Calculated properties

rhombohedral Ni₃CoP₈ in R3̄, spin-orbit: if heavy / isotropic Eliashberg theory in r²SCAN / isotropic Eliashberg T_c 2.3 K